DFT results

compound & space group & system & functional & remark & result \\
\hline
alpha-alumina & R-3c, #167 & yttrium substitutional on aluminum, lowest formation energy configuration for each q & HSEsol & not checked against measurements & trace of the relaxation volume tensor for q = +1, E_F at the VBM 13.5 Å³; ΔV_rel (q = +1, E_F = E_C) 21.5 Å³ \\
quartz (silica) & P3221, #154 & iron substitutional on silicon, lowest formation energy configuration for each q & HSEsol & not checked against measurements & trace of the relaxation volume tensor for q = -1, E_F at the VBM 14.4 Å³; ΔV_rel (q = -1, E_F = E_C) -2.3 Å³ \\
monoclinic HfO2 & P21/c & interstitial H next to interstitial O, in its lowest form at each charge & DFT-r2SCAN & not checked against measurements & trace of the relaxation volume tensor for q = -1, E_F at the VBM 6.2 Å³; ΔV_rel (q = -1, E_F = E_C) 5.4 Å³; formation energy shift per percent of tensile biaxial (001) strain, q = -1, at E_F = E_V -11 meV/%; slope of defect formation energy vs. tensile strain, uniaxial stress along [100], charge -1, Fermi level at the valence band edge -17 meV/% \\
wurtzite GaN & P63mc & interstitial Mn, in the lowest form on its migration path & DFT-HSE06 & a rival form or path lies close; not checked against measurements & trace of the relaxation volume tensor for q = +2, E_F at the VBM 14.3 Å³; ΔV_rel (q = +2, E_F = E_C) 26.5 Å³ \\
bixbyite In2O3 & Ia-3 & interstitial Fe, in the lowest form on its migration path & DFT-HSE06 & not checked against measurements & trace of the relaxation volume tensor for q = +3, E_F at the VBM 11.5 Å³; ΔV_rel (q = +3, E_F = E_C) 29.3 Å³ \\
IGZO & P2/m, #10 & vacancy on the indium sublattice paired with a tungsten substitutional on indium, ordered-cation model, ground-state structure for each q & DD-r2SCAN & not checked against measurements & V_rel (q = 0) 0.1 Å³; dE_f/dε for biaxial strain in the (001) plane, tension positive, q = 0 192 meV/%; strain derivative of the defect formation energy under uniaxial tension along [100], charge state 0 47 meV/% \\
β-silicon nitride & - & phosphorus substitutional on silicon paired with an oxygen substitutional on nitrogen, lowest formation energy configuration for each q & DFT-r2SCAN & not checked against measurements & V_rel (q = 0) 0.2 Å³; dE_f/dε for biaxial strain in the (001) plane, tension positive, q = 0 -112 meV/%; strain derivative of the defect formation energy for uniaxial stress along [100] (tensile strain positive), charge state 0, minimum over defect orientations -66 meV/%; rate of change of the formation energy with uniaxial-stress tensile strain along [100], q = 0, highest value over orientations 15 meV/% \\
scandium trialuminide & Pm-3m, #221 & gallium substitutional on scandium & DFT-r2SCAN & - & Ω_rel (supercell size: 216 sites) 1.2 Å³; nearest defect atom–Al distance 2.86 Å; Bader charge on the Ga point-defect atom -0.48 e \\
ruthenium & - & aluminum-vacancy complex, in the lowest-energy configuration along its migration path & DFT-r2SCAN & a rival form or path lies close; the same calculation in PBEsol missed its lab check & trace of the relaxation volume tensor -3.2 Å³ \\
4H-SiC & P63mc & O on C's site next to O on C's site, in its lowest form at each charge & DFT-HSE06 & not checked against measurements & trace of the relaxation volume tensor for q = -1, E_F at the VBM 2.8 Å³; ΔV_rel (q = -1, E_F = E_C) 2.4 Å³; formation energy shift per percent of tensile biaxial (001) strain, q = -1, at E_F = E_V -5 meV/%; strain derivative of the defect formation energy for uniaxial stress along [100] (tensile strain positive), charge state -1, E_F at the VBM, minimum over defect orientations -8 meV/%; max ∂E_form/∂ε for [100] uniaxial stress, tension positive, maximum taken over orientations, charge state q = -1, ε_F = VBM 4 meV/% \\
cassiterite (tin dioxide) & - & manganese substitutional on tin, lowest formation energy configuration for each q & DD-r2SCAN & not checked against measurements & trace of the relaxation volume tensor for q = -1, E_F at the VBM -2.6 Å³; ΔV_rel (q = -1, E_F = E_C) -11.2 Å³ \\
silicon & - & gallium at a substitutional site paired with aluminum at a substitutional site, lowest formation energy configuration for each q & DD-r2SCAN & - & trace of the relaxation volume tensor for q = -1, E_F at the VBM 8.6 Å³; ΔV_rel (q = -1, E_F = E_C) 11.3 Å³; formation energy shift per percent of tensile biaxial (001) strain, q = -1, at E_F = E_V -67 meV/%; strain derivative of the defect formation energy for uniaxial stress along [110] (tensile strain positive), charge state -1, E_F at the VBM, minimum over defect orientations -57 meV/%; max ∂E_form/∂ε for [110] uniaxial stress, tension positive, maximum taken over orientations, charge state q = -1, ε_F = VBM -6 meV/% \\
Ta & Im-3m & Ta vacancy & DFT-r2SCAN & - & Ω_rel (supercell size: 216 sites) -8.0 Å³; shortest vacancy–Ta distance 2.71 Å \\
gallium arsenide & - & chlorine substitutional on arsenic, lowest formation energy configuration for each q & DD-r2SCAN & - & V_rel (q = 0) 2.1 Å³; min. slope of formation energy vs. (001) biaxial tensile strain across orientational variants of the defect, charge 0 -82 meV/%; upper bound over defect orientations of the formation energy change per unit tensile biaxial strain in the (001) plane, defect charge 0 129 meV/%; strain derivative of the defect formation energy for uniaxial stress along [110] (tensile strain positive), charge state 0, minimum over defect orientations -40 meV/%; rate of change of the formation energy with uniaxial-stress tensile strain along [110], q = 0, highest value over orientations 122 meV/% \\
zinc-blende Si0.5Ge0.5 & - & hafnium substitutional on silicon, ordered alloy, ground-state structure in each charge state & DFT-HSE06 & not checked against measurements & V_rel (q = 0) 15.7 Å³; dE_f/dε for biaxial strain in the (001) plane, tension positive, q = 0 -108 meV/%; strain derivative of the defect formation energy under uniaxial tension along [110], charge state 0 -52 meV/% \\
argutite (germanium dioxide) & - & nickel substitutional on germanium, lowest formation energy configuration for each q & DFT-r2SCAN & not checked against measurements & V_rel (q = 0) -1.8 Å³; dE_f/dε for biaxial strain in the (001) plane, tension positive, q = 0 42 meV/%; strain derivative of the defect formation energy under uniaxial tension along [100], charge state 0 11 meV/% \\
α-calcium fluoride & - & oxygen substitutional on fluorine, lowest formation energy configuration for each q & DFT-HSE06 & a doubtful state; not checked against measurements & trace of the relaxation volume tensor for q = +1, E_F at the VBM 7.8 Å³; ΔV_rel (q = +1, E_F = E_C) 19.9 Å³; (dE_f/dε_∥)_min over orientations, (001) biaxial strain, tension positive, q = +1, E_F = E_VBM -108 meV/%; max. slope of formation energy vs. (001) biaxial tensile strain across orientational variants of the defect, q = +1, E_F = VBM -36 meV/%; strain derivative of the defect formation energy for uniaxial stress along [110] (tensile strain positive), charge state +1, E_F at the VBM, minimum over defect orientations -49 meV/%; max ∂E_form/∂ε for [110] uniaxial stress, tension positive, maximum taken over orientations, charge state q = +1, ε_F = VBM -6 meV/% \\
fluorite-type cobalt disilicide & - & vacancy on the cobalt sublattice paired with a titanium substitutional on cobalt, in the lowest-energy configuration along its migration path & DFT-PBEsol & not checked against measurements & trace of the relaxation volume tensor 3.8 Å³ \\
ordered Hf0.5Zr0.5O2 & Pc, #7 & tungsten substitutional on hafnium paired with a fluorine substitutional on oxygen, ordered alloy, ground-state structure in each charge state & DFT-HSE06 & not checked against measurements & trace of the relaxation volume tensor for q = +1, E_F at the VBM -2.0 Å³; ΔV_rel (q = +1, E_F = E_C) -0.2 Å³ \\
CuAu-I ordered In0.5Ga0.5As & P-4m2, #115 & vacancy on the arsenic sublattice paired with an antimony substitutional on arsenic, alloy with ordered site occupancies, in the most stable geometry found along its diffusion pathway & DFT-HSE06 & a rival form or path lies close; not checked against measurements & trace of the relaxation volume tensor for q = +1, E_F at the VBM 3.8 Å³; ΔV_rel (q = +1, E_F = E_C) 20.4 Å³ \\
C & Fd-3m & N on C's site next to interstitial C, in its lowest form at each charge & DFT-HSE06 & - & V_rel (q = 0) 9.7 Å³; min. slope of formation energy vs. (001) biaxial tensile strain across orientational variants of the defect, charge 0 -694 meV/%; upper bound over defect orientations of the formation energy change per unit tensile biaxial strain in the (001) plane, defect charge 0 -112 meV/%; strain derivative of the defect formation energy for uniaxial stress along [110] (tensile strain positive), charge state 0, minimum over defect orientations -344 meV/%; rate of change of the formation energy with uniaxial-stress tensile strain along [110], q = 0, highest value over orientations -45 meV/% \\
aluminum nitride & - & vacancy on the aluminum sublattice paired with a zirconium substitutional on aluminum, lowest formation energy configuration for each q & DD-r2SCAN & not checked against measurements & V_rel (q = 0) 10.3 Å³; dE_f/dε for biaxial strain in the (001) plane, tension positive, q = 0 -380 meV/%; strain derivative of the defect formation energy for uniaxial stress along [100] (tensile strain positive), charge state 0, minimum over defect orientations -139 meV/%; rate of change of the formation energy with uniaxial-stress tensile strain along [100], q = 0, highest value over orientations -134 meV/% \\
aluminum arsenide & - & hydrogen interstitial defect paired with a carbon substitutional on arsenic, lowest formation energy configuration for each q & DD-r2SCAN & not checked against measurements & V_rel (q = 0) -13.5 Å³; dE_f/dε for biaxial strain in the (001) plane, tension positive, q = 0 69 meV/%; strain derivative of the defect formation energy for uniaxial stress along [110] (tensile strain positive), charge state 0, minimum over defect orientations 9 meV/%; rate of change of the formation energy with uniaxial-stress tensile strain along [110], q = 0, highest value over orientations 59 meV/% \\
anatase TiO2 & I41/amd & vanadium (V, which isn't a vacancy) on Ti's site, in its lowest form at each charge & DFT-HSE06 & not checked against measurements & trace of the relaxation volume tensor for q = -1, E_F at the VBM 1.4 Å³; ΔV_rel (q = -1, E_F = E_C) 1.6 Å³ \\
monoclinic zirconia & P21/c, #14 & lead substitutional on zirconium, lowest formation energy configuration for each q & DD-r2SCAN & not checked against measurements & trace of the relaxation volume tensor for q = +1, E_F at the VBM 4.6 Å³; ΔV_rel (q = +1, E_F = E_C) 4.9 Å³ \\
khatyrkite (copper dialuminide) & - & rhenium substitutional on aluminum & DFT-r2SCAN & not checked against measurements & trace of the relaxation volume tensor -4.8 Å³; strain derivative of the formation energy under tensile biaxial strain in the (001) plane -18 meV/%; ∂E_form/∂ε for [100] uniaxial loading with free lateral relaxation, tensile strain positive -6 meV/% \\
c-boron nitride & - & hydrogen interstitial defect paired with a vacancy on the nitrogen sublattice, lowest formation energy configuration for each q & DFT-r2SCAN & not checked against measurements & V_rel (q = 0) 1.6 Å³; dE_f/dε for biaxial strain in the (001) plane, tension positive, q = 0 -61 meV/%; strain derivative of the defect formation energy for uniaxial stress along [110] (tensile strain positive), charge state 0, minimum over defect orientations -132 meV/%; rate of change of the formation energy with uniaxial-stress tensile strain along [110], q = 0, highest value over orientations 71 meV/% \\
hexagonal lanthanum oxide & P-3m1, #164 & yttrium substitutional on lanthanum, lowest formation energy configuration for each q & DD-r2SCAN & not checked against measurements & V_rel (q = 0) -7.2 Å³; dE_f/dε for biaxial strain in the (001) plane, tension positive, q = 0 77 meV/%; strain derivative of the defect formation energy under uniaxial tension along [100], charge state 0 15 meV/% \\
ZrSiO4 & I41/amd & interstitial F, in the lowest form on its migration path & DFT-PBEsol & a rival form or path lies close; not checked against measurements & trace of the relaxation volume tensor for q = -1, E_F at the VBM 2.9 Å³; ΔV_rel (q = -1, E_F = E_C) -1.2 Å³ \\
wurtzite ZnO & P63mc & F on O's site next to a vacancy of Zn, in its lowest form at each charge & DFT-HSE06 & not checked against measurements & V_rel (q = 0) 5.4 Å³; dE_f/dε for biaxial strain in the (001) plane, tension positive, q = 0 -60 meV/%; strain derivative of the defect formation energy for uniaxial stress along [100] (tensile strain positive), charge state 0, minimum over defect orientations -24 meV/%; rate of change of the formation energy with uniaxial-stress tensile strain along [100], q = 0, highest value over orientations -6 meV/% \\
gallium phosphide & - & hydrogen interstitial defect paired with a hydrogen interstitial defect, lowest formation energy configuration for each q & DFT-HSE06 & not checked against measurements & V_rel (q = 0) 5.7 Å³; min. slope of formation energy vs. (001) biaxial tensile strain across orientational variants of the defect, charge 0 -45 meV/%; upper bound over defect orientations of the formation energy change per unit tensile biaxial strain in the (001) plane, defect charge 0 -31 meV/%; strain derivative of the defect formation energy for uniaxial stress along [110] (tensile strain positive), charge state 0, minimum over defect orientations -22 meV/%; rate of change of the formation energy with uniaxial-stress tensile strain along [110], q = 0, highest value over orientations -15 meV/% \\
α-molybdenum disilicide & I4/mmm, #139 & germanium substitutional on molybdenum & RPBE & not checked against measurements & trace of the relaxation volume tensor 9.3 Å³; strain derivative of the formation energy under tensile biaxial strain in the (001) plane -229 meV/%; ∂E_form/∂ε for [100] uniaxial loading with free lateral relaxation, tensile strain positive -86 meV/% \\